compound & symmetry & method & result \\
\hline
Ti5NbC4 & C2/m & DFT-r2SCAN & density 5.13 g/cm³ \\
intermetallic Nb$_2$W$_3$Mo$_2$ & C2/m, monoclinic & DFT-r2SCAN & absorption of a small sphere in water (400 to 700 nm) 11 μm²/μm³; absorption of a small sphere in water (700 to 1350 nm) 4.1 μm²/μm³ \\
francium gold plutonium selenide (FrAuPuSe$_3$) & Cmcm, orthorhombic & r²SCAN+rVV10 & electron mass (along a) 3.2 m_e; electron mass (along c) 46 m_e \\
copper cobalt fluoride (CuCoF$_5$) & C2/c, monoclinic & r²SCAN+U & quadrupole coupling size (Co) 213 MHz; highest NQR line (Co) 45.6 MHz \\